First-principles data

Formula & Space group & Case & Theory & Remark & Result \\
\hline
Pb atom inserted into amorphous SiO2 & - & charge state +1, averaged over cells & r²SCAN & a learned potential made the glass & Bader charge of lead (Pb) at the beginning of the diffusion hop 0.88 e; initial-state total magnetic moment for migration 1 μ_B; distance between Pb and the closest neighboring atom in the initial configuration for migration 2.61 Å; host strain energy at the start of the migration path 0.35 eV \\
SiC & #186 & Pb substituting for Si at the (0001) triple Shockley-type stacking fault, (5,3) in Zhdanov notation,, 4H polytype, Zhdanov notation read towards the Si face, charge state 0 & r2SCAN (VASP) & - & lead Bader net charge at the nearest site to the fault plane 1.1 e; closest lead–carbon contact at the position nearest the plane of the fault 2.147 Å; Pb off-site displacement (site nearest the fault plane) 0.00 Å; Bader charge of Pb far from the fault 1.1 e; shortest nearest-neighbour distance d(Pb–C) at a site remote from the fault 2.150 Å; off-center displacement of Pb far from the fault 0.01 Å \\
Mo & #229 & lead on a molybdenum site at a coherent twin boundary (CTB) on (112) & r²SCAN & - & lead Bader net charge at the nearest site to the fault plane -0.40 e; distance between lead and its closest atom, for Pb on the site nearest the fault plane 2.825 Å; Bader charge of Pb far from the fault -0.39 e; nearest-neighbor distance of Pb far from the fault 2.819 Å; relaxation volume far from the fault 6.4 Å3 \\
one Pb atom on suspended single-layer 1T-ZrS2 with a closest-spaced pair of V_S, one per face & - & adatom at its binding site & r2SCAN+rVV10 & - & Pb Bader charge 0.42 e; distance of closest approach between Pb and Zr atoms 3.19 Å \\